r²SCAN ΔSCF on r²SCAN+rVV10 geometries run on adsorbate-free β-Si3N4(0001), C atom (in C8H12Pt; bonded to 3 C) of reacted Pt(MeCp)Me3 (split into C9H15Pt (on N and Si) and H (on N)), coverage = 0.67/nm2 (remark: not checked against measurements; the surface is metastable, as it has a lower form; other products may be lower; less sure, as electrons probably drifted into a level that the hole pulls down) finished: core-level C 1s binding-energy shift (relative to C bonded to 3 C and Pt in gaseous Pt(MeCp)Me3) = 0.06 eV, final-state (screening) part of the C 1s shift (relative to C bonded to 3 C and Pt in gaseous Pt(MeCp)Me3) = -1.21 eV
DFT (r2SCAN) run on non-crystalline In-Zn oxide of metal composition In:Zn = 1:2, O atom (bonded to 1 In and 3 Zn; 2.70 Å from the defect) at an O vacancy with two H 4.3 Å away (charge 0; as two H on metals; the missing O was bonded to 4 In; the metals nearest to the vacant site are In at 2.2 Å, In at 2.7 Å, In at 2.7 Å, In at 2.9 Å and Zn at 3.0 Å) (remark: not checked against measurements; a learned potential made the glass; includes a lasting rearrangement of the glass; with the core hole its sign may differ) finished: initial-state ΔBE(O 1s) vs. the O mean in the defect-free film = -0.15 eV, O 1s BE shift (initial state only, same atom, defective minus pristine) = -0.42 eV
HSE06 on r²SCAN geometries run on amorphous InGaZnO4 (a-InGaZnO4), O atom (neighbours Ga at 1.82 Å (which has 4 O), Ga at 1.86 Å (4 O), In at 2.23 Å (6 O); 2.54 Å from the defect) at an O vacancy with one H 2.3 Å away (charge +1; as H on metal; the missing O was bonded to 1 In, 1 Ga and 2 Zn; the metals nearest to the vacant site are Ga at 2.0 Å, Zn at 2.2 Å, Zn at 2.4 Å, In at 3.0 Å and Ga at 3.1 Å) (remark: such values missed their lab check; a learned potential made the glass) finished: ¹⁷O quadrupolar coupling constant C_Q = 5.40 MHz, quadrupolar asymmetry parameter ηQ = 0.54
DFT (r2SCAN) run on non-crystalline In-Zn oxide of metal composition In:Zn = 2:1, In atom (bonded to 6 O; 3.67 Å from the defect) at interstitial H (charge -1; as a hydroxyl; nearest metals Zn at 2.3 Å, Zn at 2.4 Å, Zn at 2.7 Å, In at 2.7 Å and In at 3.0 Å) (remark: such values missed their lab check, which had only other elements; a learned potential made the glass; it may ionize in a larger cell; metals trap two of the electrons, and in HSE06 such forms are almost never as stable as charge +1) finished: ¹¹⁵In C_Q = -328 MHz, quadrupolar asymmetry parameter ηQ = 0.69
r²SCAN on HSE06 geometries run on theta-Al2O3, complex formed by a magnesium dopant on an aluminum site and hydrogen in an interstitial position, charge -1, spin 1/2, on the Al site with 6 O at a mean 1.93 Å, about C1 symmetry, nucleus: Al with 4 O at 1.77 to 1.79 Å and 1 H at 1.99 Å, 1.99 Å from the atom with the most spin (remark: this charge is never the stable one; the sign means little, as η is near 1) finished: ²⁷Al CQ = 4.81 MHz
r²SCAN-D4/SMD//B3LYP-D4 run on Si–H bond cleavage in SiH3-H by NH2O⁻ in aqueous solution, plus 3 explicit H2O, etchant conc. 1 M, proceeding associatively (remark: this method missed its lab check) finished: G(reactant complex) − G(separated reactants) at 25 °C = 24.6 kJ/mol, Gibbs energy of activation for TS1 measured from the separated reactants (Si-O formation and H transfer, 25 °C) = 37.9 kJ/mol, G(adduct intermediate) − G(separated reactants) at 25 °C = 7.2 kJ/mol, G(TS2) − G(separated reactants) for the Si–H bond-breaking and H-transfer step at 25 °C = 57.2 kJ/mol, Gibbs energy ΔG of the post-reactive complex relative to the reactants at infinite separation (25 °C) = -62.4 kJ/mol
LC-ωPBE-D3(BJ)/SMD//B3LYP-D4 with no outer waters run on aqueous conversion of [Zr(HPO4)2(OH)(H2O)2]⁻ (pentagonal bipyramidal, singlet, ligand bound by 4 phosphoryl O, protonated at phosphoryl O ×2) to [Zr(HPO4)(H2PO4)(OH)2(H2O)]⁻ (octahedral, singlet, ligand bound by 3 phosphoryl O, protonated at phosphoryl O ×3), balanced by liquid water; ligand, in any protonation state: phosphate (remark: not checked against measurements) finished: standard Gibbs energy difference (products − reactants) at 25 °C = 1.6 kJ/mol
DD-r²SCAN run on bixbyite In2O3 (space group Ia-3), Hf on In's site next to a vacancy of O, on the In site with 6 O neighbours at a mean 2.19 Å, net spin 1 μB at charge +2 and 0 μB at charge +1 (remark: the pair isn't bound at some charges) finished: ΔQ in the one-dimensional configuration coordinate diagram (+2/+1) = 3.69 amu^½ Å, largest single-atom relaxation between charge states +2 and +1 = 0.23 Å
DFT (r2SCAN) run on B at the Σ13 (510)[001] symmetric tilt grain boundary in bcc W, most stable interstitial site, one solute atom per 0.77 nm² (remark: this method missed its lab check) finished: segregation energy with respect to the interstitial solute in bulk W (negative if bound) = -4.81 eV
transition-state theory on r²SCAN+rVV10 run on isolated Hf atom on TiN(111) precovered with 1 ML of NH at the next-layer N positions (remark: this method missed its lab check on barriers; the adatom is metastable, as it's lower once it enters or rearranges the surface; it has partly or wholly broken a bond of the surface; an idealized termination) finished: single-path hopping rate in the most favourable direction at 25 °C = 2.7e-14 s⁻¹, single-path hopping rate in the most favourable direction at 100 °C = 5.2e-09 s⁻¹, single-path hopping rate in the most favourable direction at 250 °C = 0.0054 s⁻¹, single-path hopping rate in the most favourable direction at 400 °C = 12 s⁻¹
hybrid DFT (HSE06) run on V_O near the a-HfO2/a-SiO2 interface, model 2, 0.3 angstroms inside the HfO2 (amorphous) from interface 1 (remark: one site in one model; shallow levels aren't counted; a lower structure may be missing) finished: stable charge state at the a-HfO2 VBM = 2 e, equilibrium defect charge in the n-type limit, EF = EC of amorphous HfO2 = 0.00 e
r²SCAN ΔSCF on r²SCAN+rVV10 geometries run on pristine (-111) facet of m-HfO2, Co atom (in C12H10Co2O6; bonded to 6 C and Co) of reacted dicobalt hexacarbonyl tert-butylacetylene (rearranged), coverage = 0.76/nm2 (remark: its lab check passed, but had no case like this; its calibration, in a metal, may not carry over; other products may be lower; less sure, as electrons probably drifted into a level that the hole pulls down; less sure for a transition metal in a compound) finished: Co 2p3/2 binding energy (referenced to the vacuum level of the adsorbate-free surface, calibrated to one measured line) = 786.68 eV
DFT (r2SCAN) run on amorphous indium gallium zinc oxide with an atomic ratio of In:Ga:Zn = 1:1:4, O atom (bonded to 1 Ga and 3 Zn; 2.43 Å from the defect) at an O vacancy with one H 4.2 Å away (charge -1; as H on metal; the missing O was bonded to 1 In and 3 Zn; the metals nearest to the vacant site are Ga at 1.5 Å, In at 1.8 Å, Zn at 2.5 Å, Zn at 2.6 Å and Zn at 3.3 Å) (remark: such values missed their lab check; a learned potential made the glass; metals trap two of the electrons, and in HSE06 such forms are almost never as stable as charge +1) finished: ¹⁷O quadrupolar coupling constant C_Q = 1.21 MHz, quadrupolar asymmetry parameter ηQ = 0.53
PBEsol on r²SCAN geometries run on Hf at an Pd site in a-Pd80Si20, mean across local environments, one per site (remark: not checked against measurements; a learned potential made the glass; some hops differ from the host atom's; sites were chosen for an easy hop of the host's atom) finished: impurity–vacancy binding energy with a neighboring V_Pd (positive values mean attraction) = 0.02 eV
DFT-PBEsol run on (Sr, Zr) co-substituted perovskite BaTiO3 (4 Sr on Ba sites and 4 Zr on Ti sites per 8 formula units), 1 SQS cell, stress = 0 (remark: not checked against measurements) finished: formation energy relative to 0.5 perovskite BaTiO3 + 0.5 perovskite SrZrO3 = 57.4 meV per formula unit
HSE06 on r²SCAN geometries run on amorphous In-Ga-Zn oxide (In:Ga:Zn = 1:2:1), O atom (bonded to 2 Ga and 1 Zn; 2.64 Å from the defect) at an O vacancy holding one H (charge -1; as H on metal; the missing O was bonded to 1 In and 2 Ga; nearest metals Ga at 1.9 Å, Ga at 1.9 Å, Zn at 3.0 Å, Ga at 3.1 Å and Ga at 3.2 Å) (remark: such values missed their lab check; a learned potential made the glass; it may ionize in a larger cell; metals trap two of the electrons, and in HSE06 such forms are almost never as stable as charge +1; includes a lasting rearrangement of the glass) finished: ¹⁷O quadrupolar coupling constant C_Q = 5.32 MHz
HSE06-D3//r²SCAN+rVV10 run on BCl3 adsorbed on α-cristobalite SiO2(101) with 4.9 OCH3 per nm², coverage 0.61 per nm², reacted: split into BCl2 (on O) and CH3Cl (with CH3 from the surface, unbound), 1 B-Cl bond opened (remark: not checked against measurements; other products may be lower) finished: adsorption energy of the reacted state relative to the gas-phase molecule (negative if exothermic) = -1.24 eV
optB88-vdW//rev-vdW-DF2 run on TaI5* → TaI4* + I* on H-precovered, Al-terminated Al3Ta(110) (17.2 H/nm²), in-plane cell area 1.4 nm² (remark: the same calculation in rev-vdW-DF2 missed its lab check on clean surfaces' barriers; the surface itself rearranges; the search may have missed a lower arrangement of the layer; may include a further rebuilding of the surface; it binds differently on the clean surface) finished: difference in gas-referenced transition-state energy between the covered and clean surfaces (covered − clean) = 0.50 eV
DFT (r2SCAN) run on amorphous indium gallium zinc oxide with an atomic ratio of In:Ga:Zn = 1:3:6, Zn atom (bonded to 4 O; 3.68 Å from the defect) at an O vacancy holding one H (charge -1; as H on metal; the missing O was bonded to 1 Ga and 3 Zn; nearest metals Zn at 1.5 Å, Ga at 1.7 Å, Zn at 2.0 Å, Zn at 2.3 Å and Ga at 3.5 Å) (remark: not checked against measurements; a learned potential made the glass; metals trap two of the electrons, and in HSE06 such forms are almost never as stable as charge +1; without the cell's charged background, about 0.2 eV higher per unit of positive charge; with the core hole its sign may differ) finished: initial-state ΔBE(Zn 1s) vs. the Zn mean in the defect-free film = -0.09 eV, Zn 1s BE shift (initial state only, same atom, defective minus pristine) = -0.10 eV
DFT-PBEsol run on Mo/Nb(110), single adatom at a close-packed step (remark: the adatom is metastable, as it's lower once it enters or rearranges the surface) finished: adatom energy at the step bottom relative to the terrace = -1.223 eV
RPBE on r²SCAN+rVV10 geometries run on isolated Cr atom on free-standing monolayer 1H-MoS2 stretched biaxially by 2%, with two closest-spaced S vacancies on opposite faces (remark: not checked against measurements; the top is a crossing of two electronic states; assumes that the spin changes freely) finished: penetration barrier through the sheet from the landing site = 1.99 eV
rev-vdW-DF2 run on elementary step HfBr4(ads) + SiH3(ads) → HfBr3(ads) + SiH3Br(ads) on Si-terminated HfSi(210) (b < c < a axis setting) (remark: close to its periodic image, so may depend on the cell's size) finished: stretched Hf-Br bond length in the TS geometry (bond breaking) = 5.23 Å, length of the forming Br-Si bond in the transition state = 2.42 Å, magnitude of the imaginary vibrational wavenumber at the saddle point, slab kept rigid = 51 cm-1, net Bader charge on the adsorbate in the activated complex = -0.68 e, ZPVE correction to the forward barrier height = 0.00 eV
PBEsol on rescaled r²SCAN geometries run on additional O atom in a-Ti35Si22N43, single supercell, highest saddle of the minimax percolating path, d(Si) = 1.84, 1.85 Å, d(Ti) = 2.09 Å, ZPE-uncorrected (remark: not checked against measurements; a most stable site has a host atom moved to another place, and a lower one may have been missed; for H in metallic glasses such barriers are mostly above the measured ones; a learned potential made the glass) finished: diffusion energy barrier = 2.42 eV
HSE06 on r²SCAN+rVV10 geometries run on bilayer of ZrSSe (S-Zr-Se from the bottom) on ZrSSe (Se-Zr-S from the bottom) in AcB CbA stacking, anion positions in capital letters, lowest atomic plane first (remark: not checked against measurements) finished: Γ-point valence band edge referenced to the upper vacuum level = -6.464 eV, contribution of layer 1 from the bottom to the valence band maximum = 50 %, contribution of layer 2 from the bottom to the valence band maximum = 50 %, conduction band edge at M with respect to the vacuum level above the slab = -5.180 eV, fraction of the CBM probability density in layer 1 from the bottom = 50 %, fraction of the CBM probability density in layer 2 from the bottom = 50 %